First-principles data

At the HSE06 level, tetragonal Cu4As (space group I4/m, no. 87) shows a mean atomic volume of 12.9 A^3/atom. According to SevenNet-0 (machine-learned potential), orthorhombic ZnAgPt2 (space group Pmm2, no. 25) (remark: without LO-TO splitting) has a highest optical phonon frequency at Γ of 162 cm⁻¹.